Computed values

We ran r2SCAN on Mg on In's site in bixbyite In2O3 (Ia-3) (C2-symmetric In site, charge +1) and found that its distance from Mg to O (the 2 nearest O) is 2.06 Å, its stretching force constant between Mg and O (the 2 nearest O) is 3.1 eV/Å², its distance from Mg to O (the 3rd to 4th nearest O) is 2.09 Å, its stretching force constant between Mg and O (the 3rd to 4th nearest O) is 2.8 eV/Å², its distance from Mg to O (the 5th to 6th nearest O) is 2.12 Å and its stretching force constant between Mg and O (the 5th to 6th nearest O) is 1.4 eV/Å².